Q: What does r2SCAN give for IrMn3Sc2 (P6_3/mmc)?
A: The Mn–Mn nearest-neighbor distance is 2.54 angstrom, the nearest-neighbour Mn–Ir distance is 2.62 angstrom and the nearest-neighbour Sc–Ir distance is 3.01 angstrom.

Task: estimate the r2SCAN+rVV10 result for C6H18HgMnN4Sb2Se5 (P-1).
Answer: nearest-neighbour Hg–Se distance 2.61 angstrom

Task: estimate the r2SCAN result for Co3RuSb8 (P2/m).
Answer: nearest-neighbour Co–Sb distance 2.54 angstrom and nearest-neighbour Ru–Sb distance 2.65 angstrom

Task: estimate the r2SCAN result for Gd2SiO7C (P-1).
Answer: nearest-neighbour C–O distance 1.28 angstrom, nearest-neighbour Si–O distance 1.61 angstrom and nearest-neighbour Gd–O distance 2.29 angstrom

Task: estimate the r2SCAN result for orthorhombic Ag2SO4 (Fddd).
Answer: nearest-neighbour S–O distance 1.49 angstrom and nearest-neighbour Ag–O distance 2.36 angstrom

Task: estimate the r2SCAN+rVV10 result for ReLiCl6 (C2/m).
Answer: nearest-neighbour Re–Cl distance 2.31 angstrom and nearest-neighbour Li–Cl distance 2.43 angstrom

Q: What does r2SCAN give for NiLa2GeN (P2_1/m)?
A: The nearest-neighbour Ni–N distance is 1.88 angstrom, the nearest-neighbour Ni–Ge distance is 2.39 angstrom and the nearest-neighbour La–N distance is 2.40 angstrom.

Task: estimate the r2SCAN+rVV10 result for NpScBa2Se6 (P2_1/c).
Answer: nearest-neighbour Sc–Se distance 2.66 angstrom, nearest-neighbour Np–Se distance 2.72 angstrom and nearest-neighbour Ba–Se distance 3.27 angstrom

Task: estimate the r2SCAN result for HfCaNa2S4 (P2/m).
Answer: nearest-neighbour Hf–S distance 2.53 angstrom, nearest-neighbour Ca–S distance 2.77 angstrom and nearest-neighbour Na–S distance 2.80 angstrom

Q: What does r2SCAN give for GaLaCaGe (Amm2)?
A: The nearest-neighbour Ga–Ge distance is 2.63 angstrom, the nearest-neighbour Ca–Ga distance is 3.16 angstrom and the nearest-neighbour La–Ge distance is 3.18 angstrom.

Q: What does r2SCAN+U+rVV10 give for VPbBr4 (C2/m)?
A: The nearest-neighbour V–Br distance is 2.67 angstrom and the nearest-neighbour Pb–Br distance is 3.01 angstrom.

Task: estimate the r2SCAN result for Pd2Ni2Zr2HfSb4 (Pm).
Answer: nearest-neighbour Ni–Sb distance 2.53 angstrom, nearest-neighbour Pd–Sb distance 2.60 angstrom, nearest-neighbour Hf–Ni distance 2.74 angstrom, nearest-neighbour Zr–Ni distance 2.77 angstrom and nearest-neighbour Zr–Sb distance 2.80 angstrom

Task: estimate the r2SCAN result for CuFr4Si2O7 (P-1).
Answer: nearest-neighbour Si–O distance 1.60 angstrom, nearest-neighbour Cu–O distance 1.96 angstrom and nearest-neighbour Fr–O distance 3.05 angstrom

Task: estimate the r2SCAN result for GaNaGe (P6_3/mmc).
Answer: nearest-neighbour Ga–Ge distance 2.40 angstrom and nearest-neighbour Na–Ga distance 3.35 angstrom

Task: estimate the r2SCAN result for In2Ag2Sr (I4/mmm).
Answer: Ag–Ag nearest-neighbor distance 2.72 angstrom, nearest-neighbour Ag–In distance 2.83 angstrom and nearest-neighbour Sr–Ag distance 3.52 angstrom

Q: What does r2SCAN+U give for Cr2NiGeO6 (R3)?
A: The nearest-neighbour Ge–O distance is 1.86 angstrom, the nearest-neighbour Cr–O distance is 1.96 angstrom and the nearest-neighbour Ni–O distance is 2.00 angstrom.

Task: estimate the r2SCAN result for Ga3IrLa8 (P6_3mc).
Answer: nearest-neighbour La–Ir distance 2.80 angstrom, nearest-neighbour La–Ga distance 3.07 angstrom and La–La nearest-neighbor distance 3.31 angstrom

Q: What does r2SCAN+rVV10 give for NbCs2I4Cl2 (I4/mmm)?
A: The nearest-neighbour Nb–Cl distance is 2.36 angstrom, the nearest-neighbour Nb–I distance is 2.85 angstrom and the nearest-neighbour Cs–I distance is 3.89 angstrom.

Task: estimate the r2SCAN+rVV10 result for RaH4P2O4 (Ccce).
Answer: nearest-neighbour H–P distance 1.41 angstrom, nearest-neighbour P–O distance 1.51 angstrom and nearest-neighbour Ra–O distance 2.85 angstrom

Q: What does r2SCAN+rVV10 give for GaTeI7 (Pc)?
A: The nearest-neighbour Ga–I distance is 2.55 angstrom and the nearest-neighbour Te–I distance is 2.73 angstrom.

Task: estimate the r2SCAN result for AgCuSr2N (P4/mmm).
Answer: nearest-neighbour Cu–N distance 1.88 angstrom, nearest-neighbour Sr–N distance 2.69 angstrom and nearest-neighbour Sr–Ag distance 3.28 angstrom

Q: What does r2SCAN give for Ir6NbZr (P4/mmm)?
A: The Ir–Ir nearest-neighbor distance is 2.72 angstrom, the nearest-neighbour Nb–Ir distance is 2.75 angstrom and the nearest-neighbour Zr–Ir distance is 2.78 angstrom.

Q: What does r2SCAN give for Sm2Co3Ga9 (Cmcm)?
A: The nearest-neighbour Co–Ga distance is 2.51 angstrom and the nearest-neighbour Sm–Ga distance is 2.98 angstrom.

Q: What does r2SCAN+rVV10 give for ScNa3Sb2Se6 (C2/m)?
A: The nearest-neighbour Sc–Se distance is 2.74 angstrom, the nearest-neighbour Sb–Se distance is 2.86 angstrom and the nearest-neighbour Na–Se distance is 2.96 angstrom.